With r²SCAN with half a core hole, we obtain for an O atom (of a hydroxyl; neighbours Ga at 1.92 Å (which has 4 O), Zn at 2.16 Å (5 O); H at 0.975 Å; 0.97 Å from the defect) at interstitial H (charge +1; as a hydroxyl; nearest metals Ga at 2.3 Å, Zn at 2.4 Å, Zn at 2.6 Å, In at 2.8 Å and In at 2.8 Å) in amorphous-phase InGaZnO$_4$ (remark: such values missed their lab check; a learned potential made the glass; includes a lasting rearrangement of the glass) an oxygen K-edge absorption threshold shift ΔE relative to the same atom in the absence of the defect of 1.87 eV and an O K-edge absorption centroid shift relative to the same atom without the defect of 1.63 eV.